r²SCAN on r²SCAN+rVV10 geometries predicts that an unsupported 4-cation-layer HfO₂ (110) slab cleaved from the centrosymmetric orthorhombic Pbcn phase (Miller indices referred to a 4.9 × 5.7 × 5.2 Å cell, 3 H₂O adsorbed per 39 Å² surface cell on each side) (remark: not checked against measurements; some molecules are loosely bound and turn easily; sensitive to the arrangement of H) has an absolute vacuum-level difference between the two surfaces of 0.01 eV.

r²SCAN+rVV10 predicts that an unsupported 5-cation-layer Hf₀.₅Zr₀.₅O₂ (1̄11) slab cleaved from the monoclinic P21/c phase (alternating Hf and Zr planes, 1 HCl adsorbed per 44 Å² cell on each surface) (remark: not checked against measurements; sensitive to the arrangement of H) has an absolute vacuum-level difference between the two surfaces of 0.02 eV and an ionisation potential shift relative to the clean slab (measured from the bulk valence band maximum, averaged over the two faces) of 0.16 eV.

PBEsol on r²SCAN+rVV10 geometries gives a substrate-free ZrO₂ film with a thickness of 4 cation layers, cut parallel to the (100) plane of the polar Pca21 crystal (c-axis polarization, 2 H₂O added to each side of the slab, in-plane cell area 26 Å²) (remark: not checked against measurements; sensitive to the arrangement of H) an absolute vacuum-level difference between the two surfaces of 0.00 eV.